Within HSE, TiCrP (space group P6̄2m, No. 189) (+0.8% biaxial strain parallel to (0001)) is found to have a DOS within ~0.2 eV of EF of 0.305 states/eV per atom, an E(ε) − E(0) of 2.444 meV per atom and a mean in-plane stress σ∥ (positive = tensile) of 3.745 GPa.
TaMnAl₂ (space group P4/mmm, No. 123) (cell parameters taken from VMnAl₂) was studied in HSE (remark: doubtful), where its GH equals 94.32 GPa, its Young's modulus E in the Hill approximation equals 238.2 GPa, its second-order elastic constant C11 equals 408.4 GPa, its second-order elastic constant C12 equals 35.32 GPa, its second-order elastic constant C13 equals 98.61 GPa and its second-order elastic constant C33 equals 244.4 GPa.
NbSn₂PtSe₈ (space group P2/m, No. 10) was studied in r2SCAN+D3(BJ), where its formation energy equals -0.50 eV atom⁻¹.
Within PET-OMat-S (machine-learned potential), RuInO₄ (space group P2₁/c, No. 14) (+3% biaxial strain parallel to (001)) is found to have a mean atomic volume of 12.5 A^3/atom.
TaTiW4 (space group C2/m) (+1.6% uniaxial strain along [010]) was studied in r²SCAN, where its longest Ti–neighbour distance in the first coordination sphere equals 2.801 Å and its average transverse strain equals -0.499 %.
Mn5Pt (space group Pmmm) was studied in RPA@r2SCAN, where its formation energy equals 0.01 eV atom⁻¹.
Within rMGGAC, WPt₆Zn (space group P4/mmm, No. 123) is found to have a calculated energy gap of 0.00 eV.
Cd₂HgSe₃ (space group P3m1, No. 156) was studied in Stillinger-Weber (force field), where its bulk modulus B0 equals 53 GPa.